Calculated properties

HfTiSnS6 (space group Cm), nanosheet, 2-layer by rVV10 => calculated energy band gap 0.66 eV
ordered TiAgCuAl0.75Ga0.25 (space group P-43m) by LDA => calculated energy band gap 0.00 eV
(110)-oriented Cu8In surface (space group I4/mmm), t_film = 11.0 Å by r2SCAN => calculated energy band gap 0.00 eV
alpha-WB (space group I41/amd), (100) surface, 6.2 Å film by HSEsol => calculated energy band gap 0.00 eV [experimental value: bulk WB (I41/amd): band gap 0 eV (a metal, no gap)]
LiLuSe2 (space group R-3m) by HSE06 => calculated energy band gap 2.50 eV
(11-20)-oriented Ca2LaAg2Ge2 surface (space group R-3m), t_film = 6.8 Å by HSE06 => calculated energy band gap 0.00 eV
IrSbTe (space group P213), (001) surface, 12.8 Å film by SCAN => calculated energy band gap 0.41 eV
(111)-oriented L12 YPd3 surface, t_film = 9.4 Å by PBEsol => calculated energy band gap 0.00 eV [experimental value: bulk YPd3 (Pm-3m): band gap 0 eV (a metal, no gap)]
InPS2Se2 (space group C2) by HSE06 => calculated energy band gap 2.67 eV
(101)-oriented RhCu4Zn5 surface (space group P4/mmm), t_film = 8.7 Å by vdW-DF-cx => calculated energy band gap 0.00 eV
(100)-oriented SrMg2SnSi surface (space group I4mm), t_film = 9.2 Å by r2SCAN+D3(BJ)-ATM+SOC => calculated energy band gap 0.00 eV
plattnerite (lead dioxide), (110) facet, t_film = 3.5 Å by HSEsol => calculated energy band gap 0.00 eV [experimental value: bulk PbO2 (β, P42/mnm): optical gap 1.7 eV]
(11-20)-oriented Ni2In3 surface (space group P-3m1), t_film = 6.5 Å by r2SCAN => calculated energy band gap 0.00 eV
HgTeSe2 (space group C2/m) by TPSS => calculated energy band gap 0.46 eV
(11-20)-oriented Mg6Ir2Ag surface (space group P-3m1), t_film = 9.1 Å by HSE06 => calculated energy band gap 0.00 eV
(001)-oriented Sr2SbBr surface (space group I4_1/amd), t_film = 10.0 Å by HISS+SOC => calculated energy band gap 1.85 eV
(11-20)-oriented V4W surface (space group R-3m), t_film = 8.5 Å by PBEsol => calculated energy band gap 0.00 eV
(010)-oriented In3AsS2 surface (space group Immm), t_film = 11.1 Å by LDA => calculated energy band gap 0.00 eV
(010)-oriented Ca2N2I surface (space group C2/c), t_film = 4.1 Å by LDA => calculated energy band gap 0.00 eV
Y2Pd2In, (100)-cut slab, t ≈ 8 Å, outermost Pd atoms replaced with Pt by HSE06 => calculated energy band gap 0.00 eV
Cd3Se2S (space group F222) by GLLB-SC => calculated energy band gap 1.61 eV
(001)-oriented PtSbTe surface (space group P2_13), t_film = 6.5 Å by HSE06 => calculated energy band gap 0.00 eV
VCu2 (space group Immm) by BEEF-vdW => calculated energy band gap 0.00 eV
MgZr2Pt, (110)-cut slab, t ≈ 12 Å, outermost Mg atoms replaced with In by r2SCAN => calculated energy band gap 0.00 eV
Ta3Ir5 (space group Pbam) by LAK => calculated energy band gap 0.00 eV
RuNi5 (space group Amm2) by r2SCAN => calculated energy band gap 0.00 eV
NbW2Al (space group Immm) by HSE06 => calculated energy band gap 0.00 eV
(001)-oriented YAgS2 surface (space group P-42_1m), t_film = 16.3 Å by r2SCAN+SOC => calculated energy band gap 1.95 eV
Sn2CGe (space group Pmc2_1) by PBEsol => calculated energy band gap 0.00 eV
(100)-oriented YPd3Au4 surface (space group Immm), t_film = 9.9 Å by HSE06 => calculated energy band gap 0.00 eV
MoCoGe4 (space group Pmc2_1) by HSE06 => calculated energy band gap 0.00 eV
Ga4BP4Sb, (11-20) film, about 8 Å thick (on the ordered crystal's own axes), with As for the outermost P by MS-PBEl => calculated energy band gap 0.58 eV